crystal, system, method, remark, result
gaseous Si(OEt)2⁻, "doublet, anion of: diethoxosilicon", ωB97X-D3(BJ), more diffuse functions might bind the anion more; the ion is at best metastable, Hirshfeld charge on Si -0.28 e; Hirshfeld charge on each ethoxo ligand -0.36 e; integrated spin density on the Si atom (Hirshfeld partitioning) 0.78; lowest Hirshfeld spin population on one ethoxo ligand 0.10; highest Hirshfeld spin population on one ethoxo ligand 0.12
gaseous Si(allyl)F3, name: (allyl)trifluorosilane, ωB97X-D3(BJ), -, Hirshfeld charge on Si 0.59 e; Hirshfeld partial charge on the allyl moiety -0.03 e; charge on each fluorine atom by Hirshfeld partitioning -0.18 e
gaseous SiCpH3⁺, "doublet, cation of: (cyclopentadienyl)silane", ωB97X-D3(BJ), -, Hirshfeld charge on Si 0.41 e; cyclopentadienyl Hirshfeld charge q(Cp) 0.72 e; Hirshfeld charge of each terminal hydrogen attached directly to the central silicon -0.04 e; integrated spin density on the Si atom (Hirshfeld partitioning) 0.01; Hirshfeld spin population ρ_s(Cp) 0.97; Hirshfeld spin population on each terminal H atom bonded to the central Si 0
gaseous SiCl(NH3), name: amminechlorosilicon, ωB97X-D3(BJ), -, Hirshfeld charge on Si -0.07 e; Hirshfeld charge on Cl -0.25 e; Hirshfeld partial charge of the ammonia ligand 0.32 e; integrated spin density on the Si atom (Hirshfeld partitioning) 0.84; integrated spin density on the Cl atom (Hirshfeld partitioning) 0.10; Hirshfeld spin population on the NH3 ligand 0.07
gaseous SiF2I⁺, "singlet, cation of: difluoroiodosilyl radical", ωB97X-D3(BJ), -, Hirshfeld charge on Si 0.80 e; charge on each fluorine atom by Hirshfeld partitioning -0.09 e; Hirshfeld charge on I 0.38 e
gaseous SiPhF3⁻, "doublet, anion of: trifluoro(phenyl)silane", ωB97X-D3(BJ), the ion is at best metastable, Hirshfeld charge on Si 0.49 e; Hirshfeld charge on the phenyl ligand -0.78 e; charge on each fluorine atom by Hirshfeld partitioning -0.25 e; integrated spin density on the Si atom (Hirshfeld partitioning) 0.11; Hirshfeld spin population on the phenyl ligand 0.86; Hirshfeld spin on each F 0.01
gaseous SiCl2(C2H4)⁺, "doublet, cation of: dichloro(ethylene)silicon", ωB97X-D3(BJ), -, Hirshfeld charge on Si 0.52 e; charge on each chlorine atom by Hirshfeld partitioning 0.07 e; sum of Hirshfeld atomic charges over the ethylene ligand 0.34 e; integrated spin density on the Si atom (Hirshfeld partitioning) 0.28; Hirshfeld spin on each Cl 0.05; Hirshfeld spin population on the ethylene ligand 0.61
gaseous SiH2Cl2⁺, "doublet, cation of: dichlorosilane (DCS)", ωB97X-D3(BJ), -, Hirshfeld charge on Si 0.54 e; charge on each hydrogen atom by Hirshfeld partitioning 0.01 e; charge on each chlorine atom by Hirshfeld partitioning 0.22 e; integrated spin density on the Si atom (Hirshfeld partitioning) 0.01; Hirshfeld spin on each H 0.00; Hirshfeld spin on each Cl 0.50
gaseous SiMe2I2⁺, "doublet, rearranged, cation of: diiododimethylsilane", ωB97X-D3(BJ), -, Hirshfeld charge on Si 0.38 e; charge on each iodine atom by Hirshfeld partitioning 0.26 e; integrated spin density on the Si atom (Hirshfeld partitioning) 0.01; Hirshfeld spin on each I 0.50
gaseous Si(OH)(OtBu)2⁺, "singlet, cation of: bis(tert-butoxo)(hydroxo)silicon", ωB97X-D3(BJ), -, Hirshfeld charge on Si 0.79 e; hydroxo ligand Hirshfeld charge q(OH) -0.01 e; Hirshfeld charge on each tert-butoxo ligand 0.11 e
gaseous SiO(OH)2⁺, "doublet, cation of: dihydroxooxosilicon", ωB97X-D3(BJ), -, Hirshfeld charge on Si 0.94 e; Hirshfeld net atomic charge of the lone O substituent at the central Si -0.04 e; net Hirshfeld charge per coordinated OH group 0.05 e; integrated spin density on the Si atom (Hirshfeld partitioning) 0.06; Hirshfeld spin population on the terminal O atom bonded to the central Si 0.91; Hirshfeld spin population on each OH ligand 0.02
gaseous Si(nPr)Cl2⁺, "singlet, cation of: dichloro(propyl)silicon", ωB97X-D3(BJ), -, Hirshfeld charge on Si 0.57 e; Hirshfeld charge on the propyl ligand 0.29 e; charge on each chlorine atom by Hirshfeld partitioning 0.07 e
gaseous SiMe3Cl, name: chlorotrimethylsilane, ωB97X-D3(BJ), -, Hirshfeld charge on Si 0.39 e; net Hirshfeld charge of each methyl (CH3) ligand -0.07 e; Hirshfeld charge on Cl -0.17 e
gaseous SiF3⁻, "singlet, anion of: silicon trifluoride", ωB97X-D3(BJ), -, Hirshfeld charge on Si -0.07 e; charge on each fluorine atom by Hirshfeld partitioning -0.31 e
gaseous SiH2MeCl⁺, "doublet, cation of: chloro(methyl)silane", ωB97X-D3(BJ), -, Hirshfeld charge on Si 0.55 e; Hirshfeld charge of each terminal hydrogen attached directly to the central silicon 0.01 e; total Hirshfeld charge of the methyl group 0.36 e; Hirshfeld charge on Cl 0.08 e; integrated spin density on the Si atom (Hirshfeld partitioning) 0.20; Hirshfeld spin population on each terminal H atom bonded to the central Si 0.03
gaseous SiF3I, name: trifluoroiodosilane, ωB97X-D3(BJ), -, Hirshfeld charge on Si 0.53 e; charge on each fluorine atom by Hirshfeld partitioning -0.18 e; Hirshfeld charge on I 0.00 e